First-principles data

Calculations on SiHF2* on Ir(100) with rev-vdW-DF2 yield a shortest bond from adsorbate Si to surface Ir of 2.36 Å, a F-Si bond length within the adsorbate of 1.61 Å and a Si-H bond length within the adsorbate of 1.49 Å.